compound	space group	system	functional	result
trimanganese silicide	#223	pressurized to 4 GPa	PBEsol+DMFT	max. long-lived d moment (PM state) 0.680 μB; largest instantaneous d-electron local moment 2.050 μB; m*/m_band 1.777
VZrPt2S8	#156	-	rev-vdW-DF2	DOS within ~0.4 eV of EF 0.309 states/eV per atom; spin polarisation in the vicinity of the Fermi level 59.82 %; maximum atom-resolved spin moment 1.204 μB